First-principles data

crystal	case	theory	remark	¹⁷O quadrupolar coupling constant C_Q [MHz]	electric field gradient asymmetry parameter
low-density non-crystalline InGaZnO4 (mass density 5.24 g/cm³)	O atom (neighbours Ga at 1.84 Å (which has 4 O), Zn at 1.91 Å (4 O), Zn at 2.01 Å (3 O); 3.02 Å from the defect) at interstitial H (charge -1; as H on metal; nearest metals Zn at 1.7 Å, Zn at 1.8 Å, Ga at 3.3 Å, In at 3.5 Å and In at 3.6 Å)	HSE06 on r2SCAN geometries	such values missed their lab check; a learned potential made the glass; usually not the lowest form at this charge; includes a lasting rearrangement of the glass	4.30	0.40